According to HSE06 hybrid DFT, Ga_As near the interface of pseudomorphic Al0.25Ga0.75As on GaAs(001) (interface 1, 0.9 Å into GaAs, 4×Ga coordination) (remark: one site in one model; one charge is only metastable; not converged with the cell's size; this method missed its lab check) has a vertical trap level above E_V of GaAs, charge state +2 → +1 of 0.01 eV, an E_relax after vertical transition (+2 → +1) of 0.24 eV and a mass-weighted structural difference between the equilibrium geometries in charge states +2 and +1 of 3.1 amu^½ Å.
At the HSE06 hybrid DFT level, an H interstitial near the HfO2/GaAs(110) interface (6.2 Å into the GaAs from interface 2, the lower (110) face of GaAs against HfO2, bonded to 1 As + 1 Ga at charge +1, bonded to 1 Ga at charge -1) (remark: one site in one model; one charge is only metastable; its depth differs with its charge; this method missed its lab check; includes rebonding) shows a vertical trap level above E_V of GaAs, charge state +1 → 0 of 1.60 eV, an E_relax after vertical transition (+1 → 0) of 0.33 eV, a vertical trap level above E_V of GaAs, charge state 0 → +1 of 0.80 eV, an E_relax after vertical transition (0 → +1) of 0.46 eV and a mass-weighted structural difference between the equilibrium geometries in charge states +1 and 0 of 9.3 amu^½ Å.